First-principles data

rev-vdW-DF2 run on H6MnNaRb2(11-20) surface [P-3m1], film 5.9 angstroms in thickness finished: net spin moment = 0.2 μ_B/atom
HSE06 run on BCoNi2 [P1] finished: net spin moment = 0.7 μ_B/atom
HSEsol run on Cr2Mg2O7(1 1 0) surface [C2/m], film 14.8 angstroms in thickness finished: net spin moment = 0.2 μ_B/atom
r2SCAN+rVV10 run on Co4CuPt5(1 0 1) surface [P4/mmm], film 10.6 angstroms in thickness finished: net spin moment = 1.0 μ_B/atom
HISS run on Gd2O3, (11-20)-oriented slab, thickness ≈ 7 Å finished: net spin moment = 2.8 μ_B/atom
PBEsol run on IrO8V2W [Imm2] finished: net spin moment = 0.2 μ_B/atom
HSE06 run on RaMnSbF [P4/nmm] (remark: not the ground state) finished: net spin moment = 1.2 μ_B/atom
PBEsol run on Ru3RhCo3 [R3m], (11-20) surface, 5.2 Å film finished: net spin moment = 0.6 μ_B/atom
HSE06 run on NiPSe3 [C2/m], sheet, 1 layer (remark: not the ground state) finished: net spin moment = 0.4 μ_B/atom
r²SCAN run on Ba2FeBiO6 [Fm-3m], (110) surface, 5.8 Å film (remark: not the ground state) finished: net spin moment = 0.3 μ_B/atom
HSE06 run on B6Tb [Pm-3m] (remark: doubtful: the cells may be in different spin or electronic states, so their differences needn't come from the stated change) finished: net spin moment = 0.8 μ_B/atom
r²SCAN run on YFe4Ge2, (100) film, about 7 Å thick, with Si for the outermost Ge finished: net spin moment = 1.2 μ_B/atom
HSE06 run on CrCs4Te4(1 1 0) surface [I-42m], film 15.9 angstroms in thickness finished: net spin moment = 0.2 μ_B/atom
HSE06 run on K2MnCl4Br2 [I4/mmm], (101) surface, 11.3 Å film finished: net spin moment = 0.3 μ_B/atom
HISS run on Br6Li2U(1 1 0) surface [C2/m], film 11.3 angstroms in thickness finished: net spin moment = 0.2 μ_B/atom
r²SCAN run on InPu2Rh2(1 0 0) surface [P4/mbm], film 3.7 angstroms in thickness finished: net spin moment = 2.2 μ_B/atom
PBEsol run on HfFePtAl [F-43m], (110) surface, 6.6 Å film (remark: doubtful) finished: net spin moment = 0.2 μ_B/atom
vdW-DF-cx+SOC run on Mn3Sb2 [R-3m] finished: net spin moment = 1.2 μ_B/atom
HISS run on CoIrSc2(1 1 0) surface [Fm-3m], film 8.9 angstroms in thickness finished: net spin moment = 0.3 μ_B/atom
PBEsol run on CuNi2 [I41/amd] finished: net spin moment = 0.3 μ_B/atom
r²SCAN run on CoRu3V4 [P4/mmm] finished: net spin moment = 0.5 μ_B/atom
HSE06 run on FeRuZn6 [Cmcm] (remark: not the ground state) finished: net spin moment = 0.3 μ_B/atom
r²SCAN run on CrMo2N4Ru(10-10) surface [P-3m1], film 7.3 angstroms in thickness finished: net spin moment = 0.3 μ_B/atom
PBEsol run on InPd8, (110)-oriented slab, approximately 12 Å thick, {100} in cubic notation, with nickel replacing the outermost palladium finished: net spin moment = 0.3 μ_B/atom
HSE06 run on F4LiMn(1 1 0) surface [P21/c], film 8.5 angstroms in thickness finished: net spin moment = 0.7 μ_B/atom
HSE06 run on O6Ta2Ti(0 0 1) surface [P42/mnm], film 17.8 angstroms in thickness finished: net spin moment = 0.1 μ_B/atom
r²SCAN run on Al3CoNi3 [Imm2] finished: net spin moment = 0.2 μ_B/atom
r²SCAN run on Mn5Nb4V(1 1 0) surface [P4/mmm], film 4.2 angstroms in thickness (remark: doubtful) finished: net spin moment = 0.7 μ_B/atom
v2-sregTM run on FeGe2Y(11-20) surface [R-3m], film 8.0 angstroms in thickness (remark: not the ground state) finished: net spin moment = 0.5 μ_B/atom
AM05 run on AlMn(1 0 1) surface [I41/amd], film 6.6 angstroms in thickness finished: net spin moment = 1.5 μ_B/atom
PBEsol run on FeNi2Pt(1 0 0) surface [I-4m2], film 5.4 angstroms in thickness finished: net spin moment = 1.2 μ_B/atom
BEEF-vdW run on Fe2Ni [Pnma] finished: net spin moment = 2.0 μ_B/atom